SnSr₃Se [P3m1]
functional: DFT-PBEsol
me*: 0.18 m_e

R8 Si [R-3], +2% biaxial strain in the (0001) plane, other dimensions held
functional: DFT-PBEsol
strain energy: 9.866 meV/atom
mean in-plane normal stress in the tension-positive convention: 4.149 GPa

AlCaLiF₆ [P312]
functional: HSE06@PBE
calculated bandgap: 10.14 eV
measured: AlCaLiF6 (Li2ZrF6 type, P-31c): band gap = 12.65 eV

GeScSbS₄ [R3m]
functional: DFT-HSE06
calculated min. direct gap: 0.716 eV

Si₃P₄ [P6₃/m], pressurized to 3 GPa
functional: optB88-vdW
calculated bandgap: 0.00 eV

scheelite-type WSrO₄
functional: PET-OMAD-S (machine-learned potential)
volume per atom: 14.4 Å3/atom

SrHgPCl [Pmm2]
functional: DFT-PBE
E_f: -0.99 eV/atom

SnWTe8 [P422]
functional: optB88-vdW
lowest zone-center optical phonon frequency (negative if imaginary): 12.50 1/cm

Sn2S3Se [P3m1]
functional: DFT (LDA)
me*: 0.33 m_e

Si3Ge5 [P-43m], +1% biaxial strain in the (001) plane
functional: DFT (LDA)
remark: without LO-TO splitting
highest optical phonon frequency at Γ: 405 1/cm

Mo₂TaN₃ [P-3m1], (10-10) in-plane biaxial strain of +0.75%
functional: DFT-PBE
average DOS within approximately ±0.4 eV of the Fermi level: 0.421 states/eV per atom

Cd₃F₂Br₄ [I4/mmm]
functional: DFT-PBEsol
remark: without LO-TO splitting
highest optical phonon frequency at Γ: 474 1/cm

RuVSi [F-43m]
functional: DFT-PBE
average DOS within approximately ±0.2 eV of the Fermi level: 1.483 states/eV per atom
average Fermi velocity: 2.318 10⁵ m/s

Rb₃NaH₄ [C2]
functional: DFT-r2SCAN
volume per atom: 23.5 Å3/atom

Ti₂Zr₂Te₃Se₅, two-dimensional (2D) nanosheet
functional: PET-OMat-S (machine-learned potential)
E_f: -1.05 eV/atom

GeSc2Se2Te2 [I-4m2], +0.8% biaxial strain in the (001) plane
functional: DFT-PBEsol
volume per atom: 25.8 Å3/atom

Ruddlesden–Popper Co₂Sr₃O₅Cl₂, +2% biaxial strain in (001), no Poisson relaxation
functional: DFT-PBEsol
remark: doubtful
largest single-site spin moment (m_max): 1.607 μB

AlInPt [F-43m]
functional: DFT (LDA)
remark: without LO-TO splitting
highest optical phonon frequency at Γ: 231 1/cm

CsAsF₆ [R-3]
functional: DFT (LDA)
calculated bandgap: 4.91 eV

NbSn₂InO₆ [P4/mmm], using the InPb₂NbO₆ cell parameters
functional: DFT-r2SCAN
remark: doubtful
me*: 0.46 m_e

MoTe2, sheet
functional: DFT-PBE
average DOS within approximately ±0.4 eV of the Fermi level: 0.300 states/eV per atom

Al₄As₃P [P-43m]
functional: DFT (LDA)
lowest zone-center optical phonon frequency (negative if imaginary): 95.98 1/cm

WMoTe4 [P-6m2], +3% biaxial strain in the (0001) plane, other dimensions held
functional: HSE06@PBE
calculated bandgap: 0.94 eV

SnGe₄SeTe₄ [Cm], (100) in-plane biaxial strain of -3%
functional: r2SCAN+rVV10
longest Ge–neighbour distance in the first coordination sphere: 3.245 Å
(100) out-of-plane strain: 5.438 %

TaTiC₂ [P2/m], +1.5% [001] uniaxial strain
functional: DFT-r2SCAN
volume per atom: 10.8 Å3/atom

MnYSi [P4/nmm]
functional: DFT-PBE
E_f: -0.60 eV/atom

BiMn2SbO6 [R3], spins alternating (0001) planes
functional: SCAN
magnetic moment: 0.20 μB per atom

In₄PAs₃ [Pmm2]
functional: GFN1-xTB (tight binding)
volume per atom: 27.7 Å3/atom

Ba₃NP [Pm-3m]
functional: DFT-PBEsol
volume per atom: 30.9 Å3/atom

Mg₂SiO₄ [I4/mmm], pressurized to 2.5 GPa
functional: DFT-PBE
calculated min. direct gap: 4.395 eV
measured: Mg2SiO4 (forsterite, olivine, Pnma) at ambient pressure: band gap = 8.8 eV (approximate)

ZrGeO4 [P21/c]
functional: LAK
me*: 0.55 m_e

Ge₄SSe₃ [Pm]
functional: rev-vdW-DF2
me*: 0.25 m_e